Computed values

DFT-HSE06 run on MoLa2O5 (I4/m), Fe_Mo center, 1 in 4 finished: energy of substitution = 2.21 eV
DFT-PBEsol run on AlN (P42/mnm), In_Al center, 1 in 32 finished: energy of substitution = 3.47 eV
DFT-r2SCAN run on BiAg3Se4 (I-42m), Hg_Ag center (site 1 of 2), 1 in 12 finished: energy of substitution = -0.38 eV
DFT-HSE06 run on In6P5As (P-4m2), C_P center (site 2 of 3), 1 in 10 (remark: doubtful: it includes the strain energy of another functional's geometry) finished: energy of substitution = 3.97 eV
r2SCAN+D3(BJ) run on Sn2S3Se (P3m1), Al substituting for Sn (next to 6 S), 1 in 8 finished: energy of substitution = -0.40 eV
DFT-HSE06 run on ordered Ba0.5Sr0.5MgBi2 (I4mm), Pb_Bi center (site 2 of 3), 1 in 20 (remark: doubtful: it includes the strain energy of another functional's geometry) finished: energy of substitution = 1.17 eV
DFT-HSE06 run on ScRbSe2O6 (P63mc), F_O center (4-fold site), 1 in 24 finished: energy of substitution = -0.43 eV
r2SCAN+rVV10 run on RuLaBa2O6 (P-1), Rb_Ba center, 1 in 6 (remark: not the ground state; doubtful: it includes the strain energy of another functional's geometry) finished: energy of substitution = 3.84 eV
DFT-r2SCAN run on C14 Laves phase BaNa2 (P63/mmc), In_Na center (site 1 of 2), 1 in 24 finished: energy of substitution = -0.76 eV
DFT-PBEsol run on ordered Ta0.5Nb0.5W (P4/mmm), Ti_Ta center, 1 in 8 finished: energy of substitution = 0.34 eV
PET-OMAD-S (machine-learned potential) run on Ge2As2Te5 (P-3m1), Sb substituting for As, 1 in 8 (remark: doubtful: it includes the strain energy of another functional's geometry) finished: energy of substitution = -0.17 eV
PBEsol+D3(BJ) run on SnBiAgS4 (Imma), Ga_Sn center, 1 in 4 (remark: doubtful: it includes the strain energy of another functional's geometry) finished: energy of substitution = 0.28 eV
DFT-HSE06 run on YB6 (Pm-3m), Ga_B center, 1 in 24 finished: energy of substitution = 3.55 eV
DFT-HSE06 run on In2TlRbI4 (P2/m), Hg_Tl center, 1 in 4 (remark: doubtful: it includes the strain energy of another functional's geometry) finished: energy of substitution = 1.71 eV
DFT-PBEsol run on Mo8TaTi3 (Immm), Fe_Mo center (next to 4 Mo, 1 Ta and 3 Ti), 1 in 24 finished: energy of substitution = 0.18 eV
DFT-PBEsol run on Y2Mg9Sr (C2/m), Pb_Mg center (site 2 of 3), 1 in 27 finished: energy of substitution = -0.76 eV